DFT results

half-monolayer (2×1) phase of O in triply coordinated sites on Mo(110), surface Mo atom (bonded to 2 O and 10 Mo, and to C of the adsorbate; 1.2 Å below the adsorbate-free surface's top heavy atom) beside reacted W(CO)6 (split into C5O5W (on Mo and O) and CO (on Mo)), areal coverage of 0.89 per square nanometer by PBEsol ΔSCF on r2SCAN+rVV10 geometries (remark: its lab check passed, but had no case like this; other products may be lower) → Mo 3d5/2 core-level binding energy (CLBE, Fermi-level reference, aligned to one measured peak) 228.15 eV, Mo 3d5/2 chemical shift referenced to the substrate's own Mo 3d5/2 line 0.26 eV
aqueous conversion of [Cu(C3H3O4)(H2O)2] (distorted T-shaped, singlet, ligand bound by 1 carboxyl O, protonated at carboxyl O) to [Cu(C3H3O4)(H2O)] (linear, singlet, ligand bound by 1 carboxyl O, protonated at carboxyl O), balanced by liquid water; ligand, in any protonation state: malonate by ωB97M-V/SMD//B3LYP-D4 with no outer waters (remark: not checked against measurements) → ΔG°(25 °C) -4.5 kJ mol⁻¹
clean (100)-oriented TiN surface, reaction SiH2I2 → SiH2I* + I* at a full inhibitor layer of aniline (bound by aniline → C6H6N* + ½ H2; 4.5 per nm²), 1.78 nm² periodic slab, gas held at 10 Pa by transition-state theory on r2SCAN+rVV10 (remark: not checked against measurements; from a constrained structure, not a true saddle; the top may be a constrained point on the way into the layer; with estimated vibrations) → Arrhenius parameter E$_{a}$ for the rate constant from the adsorbed state at 400 °C 1.19 eV, log10 of the forward prefactor in s⁻¹ at 400 °C, with the adsorbed state as the initial state 13.4, log10 of the forward rate constant from the adsorbed state (s⁻¹) at 400 °C 4.5, log10(k$_{rev}$/s⁻¹) at 400 °C 9.9, lg(r$_{f}$ / s⁻¹) per site, reverse reaction excluded, T = 400 °C -6.7
methylated a-SiO$_{2}$ (SiOCH model) with 2.8 Si-CH$_{3}$ and 1.4 OH per nm², bis(acetylacetonato)dicarbonylruthenium adsorbed, 1.45 nm² periodic slab, gas held at 10 Pa by transition-state theory on ωB97M-V//r2SCAN+rVV10 (remark: not checked against measurements; one patch of a glass that a learned potential made; the slab may have a lower form) → log10 of the equilibrium fractional coverage by the intact molecule at 250 °C, ignoring reactions -5.3
ligand-exchange pathway from TiI4 + Al(CH3)3 to Ti(CH3)I3 + Al(CH3)2I in the gas phase by ωB97X-D3(BJ) → first reactant's reacting Ti–I bond length 2.49 angstrom, Mayer bond order of the reacting Ti-I bond in the first reactant 1.33, atomic charge of Ti in the first reactant from Hirshfeld population analysis 0.17 e, length of the reacting Al–C bond in the second reactant 1.96 angstrom, BO_Mayer(Al–C) of the reacting bond in reactant 2 1.05, Hirshfeld partial charge on the Al atom of the second reactant 0.59 e
reaction cyclo[CH2CH2CH2CH2CH2CH2]* → cyclo[CH2CH2CH2CH2CH2CH]* + H* on Si-terminated TiSi(210) (axes b < c < a) by optB88-vdW//rev-vdW-DF2 (remark: the same calculation in rev-vdW-DF2 missed its lab check) → activation energy (E$_{a}$) relative to the adsorbed reactant state 1.21 eV, E$_{TS}$ − E(gas-phase reactant) 0.52 eV
hydroxylated m-ZrO$_{2}$(-111) with 4.5 bridging OH/nm², butanethiol adsorbed, 1.33 nm² periodic slab model by r2SCAN+rVV10 (remark: includes a rearrangement of the surface) → closest S···Zr contact, S of the molecule to Zr of the surface 2.84 angstrom, closest H···O contact, H of the molecule to O of the surface 1.76 angstrom, maximum fractional increase in the molecule's S-H bond length upon adsorption 3 %, net charge of the adsorbed molecule by Bader charge analysis 0.04 e
*HCO → *CH + *O on the Co/Si-terminated CoSi$_{2}$(110) facet by harmonic transition-state theory on r2SCAN+rVV10//rev-vdW-DF2 (remark: the same calculation in rev-vdW-DF2 missed its lab check on barriers) → decadic logarithm of the forward rate coefficient in s⁻¹ at 200 °C 8.3, decadic logarithm of the forward rate coefficient in s⁻¹ at 300 °C 9.1, decadic logarithm of the forward rate coefficient in s⁻¹ at 400 °C 9.7, log10 of the reverse rate coefficient in s⁻¹ per surface site at 300 °C, for unit coverages of the reacting species -6.5
c-silicon, Sc$_{Si}$ center, q = +1, with off-site relaxation of the scandium atom by r2SCAN (remark: rough, as its electronic state depends on the k-points) → d(Sc–Si) for the nearest Si atom among the neighbours of Sc and of its original site 2.57 angstrom, 2nd shortest Sc–Si distance, counting neighbors of Sc and of its unrelaxed position 2.62 angstrom, interatomic distance between Sc and the 3rd through 4th nearest of the silicon atoms neighboring it or its unrelaxed position 2.70 angstrom
bare (111)-oriented Cu$_{2}$O surface, ordered monolayer of the phosphonic acid C7H9O3P (R-PO(OH)2 → RPO3H* + H*, R = benzyl, H* on a surface anion), 4.84 molecules/nm², 3 per cell by BEEF-vdW on rev-vdW-DF2 geometries (remark: not checked against measurements; a non-stoichiometric surface may be more stable; not every molecule is bonded to the surface; protons moved, so the layer isn't quite the equation's product; includes a rearrangement of the surface) → SAM formation energy per molecule vs the unfunctionalized surface and gas-phase precursor (negative if exothermic) -1.53 eV
P42/nmc-phase ZrO$_{2}$ whose cation sites are 6.25% Sb and whose O sites are 1.56% vacant, the vacancies compensating the dopant, fully relaxed, single Zr$_{30}$Sb$_{2}$O$_{63}$ SQS by HSE06 (remark: not checked against measurements; the tetragonal cell is distorted, and is tetragonal only on average) → pseudocubic lattice parameter, shortest axis 5.092 angstrom, intermediate pseudocubic lattice constant 5.107 angstrom, longest pseudocubic axis 5.229 angstrom
polar dissociation of an isolated SiFCl$_{2}$I molecule to SiCl$_{2}$I⁺ and F⁻ by electron impact by B2GP-PLYP-D3(BJ)//ωB97X-D3(BJ) (remark: not checked against measurements) → thermochemical threshold at 0 K 10.58 eV
free-standing Hf$_{0.5}$Zr$_{0.5}$O$_{2}$ slab (parent phase: monoclinic P21/c, orientation: (-101), cation layers: 8), alternately stacked Hf and Zr planes, NH replacing O at a coverage of 1 per 35 Å² cell on each face by r2SCAN+rVV10 (remark: not checked against measurements) → Δd_1,2/d$_{bulk}$ (cation layers counted from the surface, average of both surfaces) -8.4 %, Δd_2,3/d$_{bulk}$ (cation layers counted from the surface, average of both surfaces) -0.2 %, Δd_3,4/d$_{bulk}$ (cation layers counted from the surface, average of both surfaces) 0.6 %, Δd_4,5/d$_{bulk}$ (cation layers counted from the surface, average of both surfaces) -1.1 %
CHC adsorbed on Si-terminated NiSi2(111) by RPBE//rev-vdW-DF2 (remark: the same calculation in rev-vdW-DF2 missed its lab check) → ΔE$_{form}$ (ref. CH$_{4}$(g) and H$_{2}$(g)) 4.26 eV
OAc⁻ + Mo(OAc) fragmentation channel in DEA to gaseous Mo(OAc)$_{2}$ by ωB97M-V//ωB97X-D3(BJ) (remark: not checked against measurements) → thermochemical threshold at 0 K 2.30 eV
beta-silicon nitride (P6$_{3}$/m), Al$_{Si}$–C$_{N}$ pair, charge +1, spin 1/2, on the N site with 3 Si at a mean 1.73 Å, about C1 symmetry, nucleus: Si with 3 N at 1.71 to 1.73 Å and 1 C at 1.93 Å, 1.93 Å from the atom with the most spin, the lower in isotropic coupling's size of 2 such by r2SCAN on HSE06 geometries (remark: the isotropic part lacks core polarization) → isotropic hyperfine constant a(²⁹Si) 8.49 MHz, A$_{dip}$(²⁹Si) (A∥ = A$_{iso}$ + 2A_dip) -2.10 MHz
S substituting for Si at the coincidence interface of tetragonal MoSi2(110) with Ru(0001), one solute atom per 1.24 nm², matched at 7:19 surface cells, rotated by 4.2°, Ru strained by 1.6% and 1.3% by RPBE (remark: the same calculation in r2SCAN missed its lab check; an idealized interface, with no sites tried inside the Ru; the conductor would break within itself first) → Rice-Wang change in work of separation per solute atom, solute on the MoSi$_{2}$ fracture surface (negative if embrittling) -1.44 eV
cubic zinc selenide, B$_{i}$ center by DD-RSH-CAM (remark: a lower state may be missing; this method missed its lab check) → charge-state transition level (+3/+1) referenced to the VBM 1.18 eV, charge-state transition level (+3/+1) under the CBM 1.90 eV, charge-state transition level (+1/0) referenced to the VBM 2.37 eV, charge-state transition level (+1/0) under the CBM 0.71 eV, charge-state transition level (0/−1) referenced to the VBM 2.64 eV, charge-state transition level (0/−1) under the CBM 0.45 eV
orthorhombic hafnia (Pca2$_{1}$), C$_{O}$ center, charge-state-specific ground-state geometry by DD-r2SCAN (remark: not checked against measurements) → defect relaxation volume in charge state -2 at E$_{F}$ = E$_{VBM}$ 8.6 Å^3, relaxation volume (charge state -2, electron reservoir at the CBM) 5.0 Å^3, dΔE_f/dε for (001) in-plane biaxial strain (positive in tension), q = -2, ε$_{F}$ = 0 at the VBM -136 meV/%, linear coefficient of E$_{f}$(ε) for uniaxial stress in the [100] direction, ε > 0 in tension, charge state -2, ε$_{F}$ at the VBM 5 meV/%
thermally driven ALD of Al$_{3}$Ta on (110)-oriented, Al-terminated Al$_{3}$Ta with Ta(CH$_{3}$)$_{3}$Cl$_{2}$ pulsed first, Al(N(CH$_{3}$)$_{2}$)3 second and H$_{2}$ third, doses: 10 Pa for 2 s then 100 Pa for 10 s then 100 Pa for 10 s, with 5 s purges by a mean-field microkinetic model on optB88-vdW//rev-vdW-DF2 (worse than guessing on published processes) (remark: this model missed its lab check; growth from the precursor alone may be false; the model has no sink for the precursor's carbon, so any that stays limits growth; saturation is unsure, as dense layers rebuild the surface; no growth of Al3Ta, with solid TaC favoured; that may be false, as this functional puts deposition too far uphill; not yet steady) → net Al growth per cycle at 100 °C -0.021 atoms/nm², net Ta growth per cycle at 100 °C 0.016 atoms/nm², net Al growth per cycle at 200 °C 0.027 atoms/nm², net Ta growth per cycle at 200 °C 0.050 atoms/nm²
the gas-phase dissociation TaCl(OH)⁺ → TaCl + OH⁺ by ωB97M-V//ωB97X-D3(BJ) (remark: not checked against measurements; includes a large, rough spin-orbit shift; a ground state's spin is unsure) → dissociation energy at 0 K 11.19 eV
a 5-layer stack of WS2 in AbA BcB CbC AcA CaC stacking, sites lettered from the bottom, anions in capitals by rev-vdW-DF2 (remark: not checked against measurements) → VBM relative to the vacuum level above -5.322 eV, CBM vs. vacuum (top surface) -4.260 eV
the reaction CH3CCH2* → CH2CCH2* + H* on Ni/Si-terminated NiSi(111) by harmonic transition-state theory on RPBE//rev-vdW-DF2 → decadic logarithm of the forward rate coefficient in s⁻¹ at 200 °C -3.0, decadic logarithm of the forward rate coefficient in s⁻¹ at 300 °C -0.2, decadic logarithm of the forward rate coefficient in s⁻¹ at 400 °C 1.8, log10 of the reverse rate coefficient in s⁻¹ per surface site at 300 °C, for unit coverages of the reacting species 2.4
clean Si(001)-2×1, strained by −1.5% in its plane, reaction Te (adatom) + Si (top layer) → Te (top layer) + Si (adatom) (an adatom's exchange into the top layer), 2.29 nm² cell by r2SCAN+rVV10 (remark: not checked against measurements) → activation barrier 1.93 eV, barrier for the reverse reaction 1.13 eV